Compound; Space group; System; Functional; Remark; Spin-spin dipolar zero-field splitting parameter D [MHz]; Magnitude of the zero-field splitting parameter E (spin-spin contribution only) [MHz]
diamond (carbon); -; Ga at a substitutional site, charge state +1, S = 1, approximately C_3v symmetry; DFT-HSE06; "such values missed their lab check; probably depends on the cell's size; not corrected for spin contamination"; 1323; 0.00
zinc-blende GaP; F-43m; S on P's site next to a vacancy of Ga, charge 0, spin 1, about C3v symmetry; PBEsol on HSE06 geometries; "such values missed their lab check; not corrected for spin contamination"; 728; 0.00
4H-silicon carbide; -; substitutional Ca on the Si site, 4H, q = 0, S = 1, Si(k) site, approx. Cs point group; r2SCAN on HSE06 geometries; "such values missed their lab check; not corrected for spin contamination; D's sign means little"; -1884; 558